Computed values

| crystal | case | theory | remark | initial-state O 1s core-level binding energy shift relative to the O average in the defect-free film [eV] | O 1s binding energy shift without final-state effects, relative to the same atom in the absence of the defect [eV] |
|---|---|---|---|---|---|
| amorphous In-Ga-Zn-O (In:Ga:Zn = 1:3:2) | O atom (bonded to 2 Ga and 1 Zn; 3.81 Å from the defect) at interstitial H (charge -1; as a hydroxyl; nearest metals Zn at 2.6 Å, Zn at 2.7 Å, Ga at 2.7 Å, In at 2.8 Å and Ga at 2.9 Å) | r²SCAN | not checked against measurements; a learned potential made the glass; metals trap two of the electrons, and in HSE06 such forms are almost never as stable as charge +1; without the cell's charged background, about 0.2 eV higher per unit of positive charge; with the core hole its sign may differ | -0.45 | 0.08 |